Compound, Space group, System, Method, Result
Hf2Ta2C2AsP, P-6m2, -, DFT-PBEsol, crystal density 12.41 g/cm3; energy relative to competing phases 4 meV/atom; N(EF) 0.128 per eV per atom
(211) cubic GaHNi3 surface, "Pm-3m, #221", no spin, DFT-r2SCAN, specific surface energy 2.04 J/m2
MgZnIn4Ge2P8, P-42m, -, DFT-r2SCAN, elastic shear modulus 38 GPa; E-modulus 97 GPa
monoclinic La2O12SbTa2Y, "C2/c, #15", -, "HSEsol, of the electrons alone, at long wavelengths", refraction index 2.017; optical birefringence 0.098
(11-1) monoclinic Bi2O7Ti2 surface, "Cc, #9", -, DFT-r2SCAN, specific surface energy 0.81 J/m2
Mo4P3Te2, R3m, -, optB88-vdW, net magnetization 0.00 μB/atom
Ra3ThHg4, P4/mmm, -, DFT-PBEsol, V/N 33.6 Å^3/atom
trigonal Bi2Sb2Sn, "P-3m1, #164", start: PBEsol, G0W0@PBEsol, excited-electron lifetime at 2 eV from one-shot GW on top of PBEsol 11.2 fs; PBEsol+G₀W₀ inelastic mean free path (IMFP) of 2 eV electrons 9.7 nm; G0W0/PBEsol hot-hole lifetime at 2 eV 15.9 fs; hole inelastic mean free path at 2 eV (G0W0 on top of PBEsol) 10.8 nm; PBEsol+G₀W₀ inelastic mean free path (IMFP) of 5 eV electrons 1.5 nm